Simulation summary

Within r2SCAN, monoclinic Pt2Pd2Fe5 (C2/m) is found to have a DOS near E_F (about ±0.2 eV) of 0.704 states/eV per atom, a spin polarisation near the Fermi level of -66.62 % and a highest spin magnetic moment among all atomic sites of 3.251 Bohr magnetons.